First-principles data

When a (001) film of Mg5In2Sn2 (about 12 Å thick (on the ordered crystal's own axes), with Al for the outermost In) is calculated with PBEsol, the work function is 3.79 eV.

We ran MACE-MPA-0 (machine-learned potential) on V_Lu[0] (17-fold site) in Lu5Si3O [Fmmm] (36-site supercell, all Δμ = 0 relative to the elemental phases) and found that its formation energy is 2.57 eV.

When NbNi2 [P63/mmc] is calculated with PBEsol, the density of states within about 0.4 eV of the Fermi level is 1.335 states/eV per atom.

When HfTi2VO8 [Cm] is calculated with SOGGA11 (remark: doubtful), the computed widest gap near the Fermi level is 2.310 eV.

We ran PBEsol+D3(BJ) on a (010)-oriented AgBi2S3Cl surface [P21/m] (9.9 Å thick layer) and found that its computed smallest direct gap is 1.245 eV.

When a (100)-oriented Nb5Au surface [Cmmm] (9.2 Å thick layer) is calculated with PBEsol, the surface energy is 2.33 J/m2.

We ran PBEsol on Ga2Al3PSb3As [C2] (remark: doubtful: it relaxed to a cell whose proportions differ from the given one's by over 8%) and found that its formation energy is -0.20 eV/atom.

We ran rev-vdW-DF2 on a sheet of Pt2S3Se [C2/m] (2 layers) and found that its electron effective mass is 0.49 m_e.

When a (010)-oriented Zn5SeTe4 surface [Cm] (4.2 Å thick layer) is calculated with PBEsol, the surface energy is 0.29 J/m2.

We ran PBEsol on CaCu2Al [R-3m] and found that its volume is 18.8 Å³/atom.

We ran HISS on Na_Nb in lithium niobite (LiNbO2) (site fraction 1/8) (remark: doubtful: the step to a band edge, which was taken from another method's bands, may not hold here) and found that its computed gap between filled and empty levels is 0.125 eV.

When V_O[0] (site 1 of 4) in KSO4 [P-1] (simulation box of 24 atoms) is calculated with PBEsol, the computed widest gap near the Fermi level is 3.536 eV and the computed gap between filled and empty levels is 3.536 eV.

We ran EAM (force field) on the (110) surface of MgZrPtPd [F-43m] (9.2 Å film) and found that its surface energy is 1.44 J/m2.

We ran PBEsol on a (001)-oriented TlFeBr4 surface [Pnna] (10.1 Å thick layer) (remark: not the ground state) and found that its surface energy is 0.04 J/m2.

When the (100) surface of Ir3Pt [I4/mmm] (7.7 Å film) is calculated with MS0, the density of states within about 0.2 eV of the Fermi level is 1.367 states/eV per atom.

When a neutral Ti-on-Al antisite in Ti2AlO [P63/mmc] (32-atom cell, from the pure elements) is calculated with HSE06 (remark: doubtful: it includes the strain energy of another functional's geometry), the formation energy is 0.03 eV.